Computed values

- yttrium zirconium nitride (YZrN<sub>2</sub>) (P4/mmm), (110) surface, 7.0 Å slab: DFT (r2SCAN) mean nearest-neighbor separation 2.291 Å, height difference between the highest and lowest nuclei in the film 4.830 Å, shortest interatomic distance 2.153 Å